Simulation summary

Task: estimate the r²SCAN result for magnesium at the silver position in tetragonal IrAgCu6 [P4/mmm, #123] (1 in 4).
Answer: substitution energy -0.50 eV

Q: What does r²SCAN give for bismuth at the tin position in trigonal Zr6PdSn2 [P31m, #157] (1 in 6)?
A: The substitution energy is 0.25 eV.

Q: What does BEEF-vdW give for Hg substituting for Mg in MgLa2Cu4Si3 [P-4m2] (1 in 4) (remark: doubtful: it includes the strain energy of another functional's geometry)?
A: The substitution energy is 0.77 eV.

Q: What does PBEsol give for gadolinium at the yttrium position in hexagonal YCu2Zn3 [P6/mmm, #191] (1 in 6)?
A: The substitution energy is 0.08 eV.

Q: What does HSE06 give for Pt substituting for Co (12-fold site) in Co2Al5 [P63/mmc] (1 in 8) (remark: doubtful: it includes the strain energy of another functional's geometry)?
A: The substitution energy is -1.69 eV.

Q: What does HSE06 give for titanium at the vanadium position in tetragonal V2W [I4/mmm, #139] (1 in 18)?
A: The substitution energy is 0.42 eV.

Task: estimate the MACE-MPA-0 (machine-learned potential) result for zirconium at the titanium position in cubic TiWMn4 [F-43m, #216] (1 in 4).
Answer: substitution energy 0.56 eV

Task: estimate the HSE06 result for phosphorus at the tellurium position (3-fold site) in triclinic AgInZrTe3 [P-1, #2] (1 in 18) (remark: doubtful: it includes the strain energy of another functional's geometry).
Answer: substitution energy 0.83 eV

Q: What does PBEsol+D3(BJ) give for Te substituting for Sb (next to 1 Al and 3 In) in InAlAsSb [R3m] (1 in 8) (remark: doubtful: it includes the strain energy of another functional's geometry)?
A: The substitution energy is 0.03 eV.

Q: What does PBEsol give for calcium at the yttrium position (next to 6 Ag and 4 Au) in tetragonal Y2AuAg3 [P4mm, #99] (1 in 8)?
A: The substitution energy is 0.53 eV.

Task: estimate the r²SCAN result for Zr substituting for Y (site 1 of 2) in Y6PAs5 [C2/m] (1 in 18).
Answer: substitution energy 1.01 eV

Q: What does PBEsol give for lead at the gallium position in tetragonal MgIr4Zn2Ga [P4/mmm, #123] (1 in 4)?
A: The substitution energy is 2.28 eV.

Q: What does HSE06 give for indium at the cadmium position in rhombohedral CdSnAsSb [R3m, #160] (1 in 7) (remark: doubtful)?
A: The substitution energy is 0.06 eV.

Task: estimate the PBEsol result for zinc at the palladium position in monoclinic TiPdAu6 [C2/m, #12] (1 in 4).
Answer: substitution energy -0.23 eV

Task: estimate the PET-OMat-S (machine-learned potential) result for lithium at the titanium position (next to 9 Pd and 5 Ti) in tetragonal Ti3Pd5 [P4/mmm, #123] (1 in 12).
Answer: substitution energy 0.51 eV

Task: estimate the HSE06 result for B substituting for Cu in chalcopyrite CuGaS2 [I-42d] (1 in 8) (remark: doubtful: it includes the strain energy of another functional's geometry).
Answer: substitution energy 4.21 eV